[HSE06-D3(BJ)//r²SCAN+rVV10] a-SiO2 with an areal fluorine density of 4.1×10¹⁴ cm⁻², ligand transfer F* + AlCl2(CH3) → Cl* + AlFCl(CH3), which hands Cl to a top Si atom (originally bonded to 3 O and 1 F), lateral cell area of 1.45 nm² (remark: r2SCAN+rVV10 missed its lab check on barriers; a higher saddle may lie on the way; one patch of a glass that a learned potential made; the surface is metastable, as it has a lower form): activation barrier (from the adsorbed state) = 1.05 eV, transition-state energy (relative to the separated reactants) = 0.15 eV, reverse barrier (from the adsorbed products) = 0.89 eV, overall barrier (largest rise from any state to a later one, desorption included) = 1.20 eV
[HSE06-D3(BJ)//r²SCAN+rVV10] Ge(100) 2×1 with each dimer SH-capped on one atom and H-capped on the other, the SH-capped atoms all on the same side of the row, etch step (*Ge)2(*GeH)Ge(SH) + HF(g) + HF(g) → (*Ge)(*GeH)GeF(SH) + *GeH + HF(g) (HF breaking the Ge-Ge back bond, with a second HF as the proton's relay), starting bond lengths at the Ge site: S 2.26, Ge 2.45, Ge 2.46, Ge 2.50 Å, 1.28 nm² cell (remark: r2SCAN+rVV10 missed its lab check on barriers): activation barrier (from the adsorbed state) = 1.70 eV, transition-state energy (relative to the separated reactants) = 0.84 eV, reverse barrier (from the adsorbed products) = 0.59 eV
[HSE06-D3(BJ)//r²SCAN+rVV10] OH-functionalized amorphous InGaZnO4 (6.9 groups/nm²), reaction O-H* + Sn(iPr)(NMe2)3 → O-Sn(iPr)(NMe2)2* + HNMe2 (first ligand exchange), periodic cell with a 1.16 nm² cross section (remark: r2SCAN+rVV10 missed its lab check on barriers; a barrierless path may exist; one patch of a glass that a learned potential made): activation barrier (from the adsorbed state) = 0.24 eV, transition-state energy (relative to the separated reactants) = -1.42 eV, reverse barrier (from the adsorbed products) = 0.77 eV, overall barrier (largest rise from any state to a later one, desorption included) = 0.59 eV
[HSE06-D3(BJ)//r²SCAN+rVV10 with a CCSD(T) cluster correction] β-Si3N4(0001) slab covered with 6.0 Cl/nm² and 6.0 NH/nm², etch step (*N)2(*NH)SiCl + HF(g) + HF(g) → (*N)(*NH)SiClF + *NH + HF(g) (HF breaking the Si-N back bond (to *N), with a second HF as the proton's relay), periodic slab with a lateral area of 1.50 nm² (remark: r2SCAN+rVV10 missed its lab check on barriers; a higher saddle may lie on the way; the saddle covers only a later part of the step): activation barrier (from the adsorbed state) = 2.34 eV, transition-state energy (relative to the separated reactants) = 1.87 eV
[ωB97M-V//r²SCAN+rVV10] Si0.5Ge0.5(100), with OH on each dimer's Si and H on its Ge, on alternate sides of the row, etch step (*GeH)(*Si)2Si(OH) + HF(g) → (*Si)2SiF(OH) + *GeH2 (HF breaking the Si-Ge dimer bond), at a site where one Si atom starts bonded to O at 1.66, Si at 2.35, Si at 2.37, Ge at 2.47 Å, 1.22 nm² cell (remark: r2SCAN+rVV10 missed its lab check on barriers; one random arrangement of the alloy): activation barrier (from the adsorbed state) = 1.72 eV, transition-state energy (relative to the separated reactants) = 1.07 eV, reverse barrier = 2.68 eV
[HSE06-D3(BJ)//r²SCAN+rVV10] bare α-Al2O3(0001), reaction SiH(NMe2)3 → SiH(NMe2)2* + NMe2* (dissociative adsorption), 1.37 nm² cell (remark: r2SCAN+rVV10 missed its lab check on barriers): activation barrier (from the adsorbed state) = 0.56 eV, transition-state energy (relative to the separated reactants) = -2.10 eV
[PBE0-D3(BJ) on r²SCAN+rVV10 geometries] phosphosilicate glass with one P to eight Si (modelled as Si32P4O74), reaction P=O + H2 → P(H)-OH of one molecule with one P=O bond, at the bond with the lowest transition state found (remark: barely checked against measurements; the glass is a bond-switching model; probably about 0.2 eV too low, to judge by coupled cluster on molecules): activation barrier (from the molecule's lowest state beside the bond) = 1.59 eV
[rev-vdW-DF2//r²SCAN+rVV10] clean ZnO(10-10) surface (wurtzite, B4), reaction ZrCp(NMe2)3 → Zr(C5H5)(NMe2)2* + NMe2* (dissociative adsorption), 1.34 nm² slab cell (remark: r2SCAN+rVV10 missed its lab check on barriers; a higher saddle may lie on the way; a lower path may exist; crowded by its periodic images; the saddle covers only a later part of the step): activation barrier (from the adsorbed state) = 0.78 eV, transition-state energy (relative to the separated reactants) = -1.81 eV